First-principles data

Q: What does GGA-PBE give for HfGeZrTiO8 (P2) (remark: doubtful)?
A: The mean electron effective mass is 1.27 m_e.

Q: What does r2SCAN meta-GGA give for CsRbZrCl6 (No. 216) (remark: doubtful)?
A: The mean electron effective mass is 2.22 m_e.